DFT results

According to RPBE//rev-vdW-DF2, c-[CCCH₂CHCCHCHCH]* + O* → c-[CCCHCHCCHCHCH]* + OH* on Rh(100) has an activation barrier from the separately adsorbed reactants of 1.19 eV.
According to RPBE//rev-vdW-DF2, the reaction NH3* + I* → NH2* + HI* on Mo/Si-terminated tetragonal MoSi2(110) has an activation barrier from the separately adsorbed reactants of 1.86 eV.
At the RPBE//rev-vdW-DF2 level, the reaction Ru(cymene)(tmm)* + O* → Ru(cymene)* + CH2C(CH2)CH2O* on Ru(0001) precovered with 5.0 O per nm² (1.59 nm² cell, cymene: p-cymene, tmm: trimethylenemethane) (remark: a lower minimum lies just before the saddle; DFT didn't follow the whole path) shows an activation barrier from the separately adsorbed reactants of 0.09 eV.
At the rev-vdW-DF2 level, the reaction BF* + H* → HF* + B* on Ir(100) (remark: this method missed its lab check) shows an activation barrier from the separately adsorbed reactants of 1.95 eV.
At the rev-vdW-DF2 level, the reaction AlCl₂* + NiCl₂* → AlCl₃* + NiCl* on the Al-terminated Ni₂Al₃(101̄1) surface (remark: this method missed its lab check; the path may rise further; only an estimate, as no saddle converged) shows an activation barrier from the separately adsorbed reactants of 0.50 eV.
At the rev-vdW-DF2 level, the elementary step AlH₃Cl(ads) + Cu(ads) → AlH₂Cl(ads) + CuH(ads) on θ-CuAl₂(101) (Al/Cu termination) (remark: this method missed its lab check; the saddle is only one stage's, and another may be higher; DFT didn't follow the whole path) shows an activation barrier from the separately adsorbed reactants of 0.28 eV.
At the RPBE//rev-vdW-DF2 level, the step TiCl₄* + SiI₃* → TiCl₃* + SiClI₃* on the Si/Ti-terminated (131) facet of C54-TiSi₂ (axes a < b < c) (remark: the saddle has no imaginary mode on a rigid slab; close to its periodic image, so may depend on the cell's size; a much lower path may exist; a reactant or product has no intact minimum; further bonds break past the saddle) shows an activation barrier from the separately adsorbed reactants of 1.93 eV.
At the optB88-vdW//rev-vdW-DF2 level, the surface reaction Al(CH₃)₃F(ads) + PtF₅(ads) → Al(CH₃)₂F(ads) + Pt(CH₃)F₅(ads) on Pt(111) (remark: the same calculation in rev-vdW-DF2 missed its lab check; a bond is so stretched that an adsorbate may be little more than its pieces; a lower minimum lies just before the saddle; only an estimate, as no saddle converged) shows an activation barrier from the separately adsorbed reactants of 1.13 eV.